ferroelectric Pca2_1 HfO2(111) film sandwiched between Ru(0001) electrodes under short-circuit conditions, 6 cation planes thick, hcp Ru strained to fit the film, abrupt single-domain model, polarization counted from cubic fluorite, with 1/2 O removed and 1/2 F added for each outermost cation at its top interface, polarized toward the top interface by r2SCAN+rVV10 (remark: not checked against measurements) → zero-field surface-normal polarization of the local structure at mid-thickness (cubic fluorite taken as P = 0) 33.4 μC/cm², electric displacement at the centre of the film 33.8 μC/cm², strain normal to the interface at the film's mid-thickness, taking bulk with the same in-plane lattice as zero 0.0 %, average out-of-plane polar displacement of cations relative to anions in the bulk 0.17 angstrom
short-circuited Ru(0001)/wurtzite AlN(0001)/Ru(0001) capacitor, 8 cation planes thick, hcp Ru strained to fit the film, abrupt single-domain model, with 1 N added for each outermost cation at its top interface, polarized toward the top interface by r2SCAN+rVV10 (remark: not checked against measurements) → zero-field P_z of the mid-film structure (layered hexagonal reference) 135.3 μC/cm², electric displacement at the centre of the film 135.5 μC/cm², strain normal to the interface at the film's mid-thickness, taking bulk with the same in-plane lattice as zero 0.0 %, average out-of-plane polar displacement of cations relative to anions in the bulk 0.59 angstrom
slab of Pca2_1 Hf0.5Zr0.5O2(111) in contact on both sides with the (111) surface of short-circuited platinum electrodes, 6 cation planes thick, ordered alloy, fcc Pt strained to fit the film, abrupt single-domain model, polarization counted from cubic fluorite, with Ta in place of all the outermost cations and 1/2 O added for each outermost cation at its top interface, polarized away from the top interface by r2SCAN+rVV10 (remark: not checked against measurements; an electrode reconstructed) → zero-field surface-normal polarization of the local structure at mid-thickness (cubic fluorite taken as P = 0) 36.2 μC/cm², electric displacement at the centre of the film 38.1 μC/cm², strain normal to the interface at the film's mid-thickness, taking bulk with the same in-plane lattice as zero 0.2 %
short-circuited Ni/PbZr0.5Ti0.5O3/Ni heterostructure (tetragonal P4mm film, all layers (001)-oriented), 16 cation planes thick, ending in (Zr,Ti)O2 below and PbO above, ordered alloy, fcc Ni strained to fit the film, single domain, polarized toward the top interface by r2SCAN+rVV10 (remark: not checked against measurements) → P_z(E = 0) of the mid-film structure 81.9 μC/cm², electric displacement at the centre of the film 81.1 μC/cm², strain normal to the interface at the film's mid-thickness, taking bulk with the same in-plane lattice as zero -0.2 %, average out-of-plane polar displacement of cations relative to anions in the bulk 0.42 angstrom
a shorted capacitor of wurtzite Al0.67Sc0.33N (0001) between Mo(110) electrodes, 8 cation planes thick, ordered alloy with zigzag chains of the rarer cation, bcc Mo strained to fit the film, abrupt single-domain model, with 1/3 H added for each outermost cation at its top interface, polarized toward the top interface by r2SCAN+rVV10 (remark: not checked against measurements) → zero-field P_z of the mid-film structure (layered hexagonal reference) 109.0 μC/cm², electric displacement at the centre of the film 109.9 μC/cm², strain normal to the interface at the film's mid-thickness, taking bulk with the same in-plane lattice as zero 0.4 %, average out-of-plane polar displacement of cations relative to anions in the bulk 0.50 angstrom
a shorted capacitor of polar (Pca21) ZrO2 (001) between Ti-ended TiN(111) electrodes, 8 cation planes thick, rock-salt TiN strained to fit the film, abrupt single-domain model, polarization counted from cubic fluorite, with 1/2 O removed for each outermost cation at its top interface, polarized toward the top interface by r2SCAN+rVV10 (remark: not checked against measurements; a band edge is near the Fermi level in r2SCAN+rVV10, so carriers may spill into the film) → zero-field surface-normal polarization of the local structure at mid-thickness (cubic fluorite taken as P = 0) 46.0 μC/cm², electric displacement at the centre of the film 44.3 μC/cm²
shorted metal/ferroelectric/metal capacitor with a tetragonal PbTiO3 (001) film (space group P4mm) between a SrO-ended SrRuO3(001) bottom contact and a Pd(001) top contact, 17 cation planes thick, ending in TiO2, cubic perovskite SrRuO3 and fcc Pd strained to fit the film, abrupt single-domain model, polarized toward the top interface by r2SCAN+rVV10 (remark: not checked against measurements; a band edge is near the Fermi level in r2SCAN+rVV10, so carriers may spill into the film) → P_z(E = 0) of the mid-film structure 43.3 μC/cm²
a shorted capacitor of polar (Pca21) Hf0.5Zr0.5O2 (111) between Ir(111) electrodes, 6 cation planes thick, ordered alloy, fcc Ir strained to fit the film, abrupt single-domain model, polarization counted from cubic fluorite, with 1/2 F added for each outermost cation at its top interface, polarized toward the top interface by r2SCAN+rVV10 (remark: not checked against measurements) → zero-field surface-normal polarization of the local structure at mid-thickness (cubic fluorite taken as P = 0) 37.7 μC/cm², electric displacement at the centre of the film 38.5 μC/cm², strain normal to the interface at the film's mid-thickness, taking bulk with the same in-plane lattice as zero -0.4 %, average out-of-plane polar displacement of cations relative to anions in the bulk 0.17 angstrom
ferroelectric Pca2_1 Hf0.5Zr0.5O2(111) film sandwiched between Ru(0001) electrodes under short-circuit conditions, 6-cation-layer film, cation-ordered, strained hcp Ru electrodes matching the film, abrupt single domain, cubic fluorite taken as zero polarization, Pt in place of Ru in the top electrode's first plane, the top interface at the tail of P by r2SCAN+rVV10 (remark: not checked against measurements) → zero-field surface-normal polarization of the local structure at mid-thickness (cubic fluorite taken as P = 0) 29.2 μC/cm², electric displacement at the centre of the film 28.3 μC/cm², strain normal to the interface at the film's mid-thickness, taking bulk with the same in-plane lattice as zero 0.0 %, average out-of-plane polar displacement of cations relative to anions in the bulk 0.17 angstrom
a shorted capacitor of tetragonal (P4mm) PbZr0.5Ti0.5O3 (001) between Rh-ended RhAl(001) electrodes, 16 cation planes thick, ending in (Zr,Ti)O2 below and PbO above, ordered alloy, CsCl-type RhAl strained to fit the film, abrupt single-domain model, polarized away from the top interface by r2SCAN+rVV10 (remark: not checked against measurements; the electrode is strained by up to 5.2%; a band edge is near the Fermi level in r2SCAN+rVV10, so carriers may spill into the film) → P_z(E = 0) of the mid-film structure 71.4 μC/cm², electric displacement at the centre of the film 68.6 μC/cm²
shorted metal/ferroelectric/metal capacitor with a tetragonal BaTiO3 (001) film (space group P4mm) between a SrO-ended SrRuO3(001) bottom contact and an Ir(001) top contact, slab of 17 cation planes, TiO2-terminated, cubic perovskite SrRuO3 and fcc Ir strained to fit the film, sharp single-domain model, P directed toward the bottom interface by r2SCAN+rVV10 (remark: not checked against measurements; a band edge is near the Fermi level in r2SCAN+rVV10, so carriers may spill into the film) → P_z(E = 0) of the mid-film structure 31.5 μC/cm²
ferroelectric Pca2_1 ZrO2(111) film sandwiched between Ru(0001) electrodes under short-circuit conditions, 6 cation planes thick, hcp Ru strained to fit the film, abrupt single-domain model, polarization counted from cubic fluorite, with 1 O removed for each outermost cation at its top interface, polarized toward the top interface by r2SCAN+rVV10 (remark: not checked against measurements) → zero-field surface-normal polarization of the local structure at mid-thickness (cubic fluorite taken as P = 0) 26.7 μC/cm², electric displacement at the centre of the film 25.6 μC/cm², strain normal to the interface at the film's mid-thickness, taking bulk with the same in-plane lattice as zero 0.3 %, average out-of-plane polar displacement of cations relative to anions in the bulk 0.17 angstrom